DFT results

compound, symmetry, system, functional, remark, result
Zr2AlSi2, C2/c, -, TM, -, DOS within ~0.2 eV of EF 0.462 states/eV per atom
CrNi5, "Cmmm, orthorhombic", -, SOGGA, -, E_form 0.00 eV atom⁻¹
ordered Zr0.25Hf0.75C, "Cmmm, orthorhombic", on the lattice of ZrTa3C4, HSE03, -, DOS within ~0.2 eV of EF 0.103 states/eV per atom
RbK2TlBr4, P2/m, -, DFT-r2SCAN, -, mean atomic volume 37.7 Å3/atom
TiPtAg, "I4mm, tetragonal", -, SCAN+rVV10, -, E_form -0.66 eV atom⁻¹
TaNb2, Cmmm, -, PET-OMat-S (machine-learned potential), -, frequency of the lowest Γ-point optical mode (negative values denote imaginary frequencies) 86.46 cm^-1
AgBC4N4, "P-43m, cubic", -, DFT-PBEsol, without LO-TO splitting, maximum zone-center phonon frequency (no LO-TO splitting) 2269 cm^-1
In2GeTe, I-42d, -0.8% biaxial strain in the (001) plane, SG4, -, mean atomic volume 31.9 Å3/atom
Al2HfO5, "Cmcm, orthorhombic", -, DFT-HSE06, -, mean atomic volume 11.0 Å3/atom
CaPtBr6, "R-3, rhombohedral", -, DFT-HSE06, -, frequency of the lowest Γ-point optical mode (negative values denote imaginary frequencies) 61.05 cm^-1
ZrTiSi, "I4/mmm, tetragonal", -, DFT-PBEsol, -, E_form -0.83 eV atom⁻¹
AlB5P5As, Pm, -1% uniaxial strain along [010], HISS, -, mean atomic volume 13.0 Å3/atom
MnCo2Sn3, "Cmmm, orthorhombic", -, DFT-PBEsol, -, bulk modulus B 127 GPa
Ca4Au4AsP3, Fmm2, -, DFT-PBEsol, -, DOS within ~0.4 eV of EF 0.258 states/eV per atom; Hill shear modulus 33.48 GPa; Hill Young's modulus EH 87.52 GPa; max. Γ phonon freq. (computed cell) 347.7 cm^-1; alloy formation enthalpy from the P-6m2 parent compounds CaAuAs and CaAuP 0.284 meV per atom; polycrystalline Poisson's ratio ν (Hill average) 0.307
δ-AuSn, P63/mmc, -, DFT-r2SCAN, -, "DOS within ~0.2 eV of EF 0.316 states/eV per atom; average vF 12.05 10⁵ m/s; direction-averaged Drude plasma frequency 7.492 eV; ħω_p,ab 7.705 eV; ħω_p,c 7.046 eV; direction-averaged ρλ 10.94 10⁻¹⁶ Ω m²"
Nb6PtGa, "Pm-3, cubic", -, DFT-r2SCAN, -, E_form -0.36 eV atom⁻¹